Calculations on the cubic Bi5 La3 O12(100) surface in No. 217 with r2SCAN yield a surface formation energy of 0.72 J/m2.
Calculations on orthorhombic Ba2 N8 Si5 in No. 31 with HSE06 yield a net magnetization of 0.00 μB per atom.
Calculations on MgMn2(PO4)2 in P21/c with r²SCAN+U yield a maximum on-site magnetic moment of 4.21 μB, a magnetic polarization J of 0.00 T and an E(lowest non-FM order) − E(FM) of -13 meV per magnetic atom.
With r²SCAN+rVV10, we obtain for monoclinic C6 N4 in No. 14 a net magnetization of 0.00 μB per atom.
With r2SCAN, we obtain for Cu at infinite dilution in orthorhombic N6 Y1 Zr4 in No. 63 a solution energy of Cu of 1.46 eV, a copper solution energy E_sol at saturation of 1.46 eV, a misfit volume of Cu of 3.6 Å3 and a ΔH_sol(saturation) − ΔH_sol(elemental reference) of 0.00 eV.
Experimentally, As2Te3 (C2/m) has a band gap of 1.0 eV (298 K). Calculations on β-As2Te3 in R-3m with HSE06 yield a calculated lowest direct bandgap of 0.60 eV.
Calculations on tetragonal C4 Nb5 in No. 87 with r2SCAN yield a cell volume per atom of 12.3 Å3/atom.
Calculations on tetragonal Er1 O4 Pa1 in No. 123 with HSE06 (remark: 4f levels left out) yield a calculated E_gap of 4.10 eV.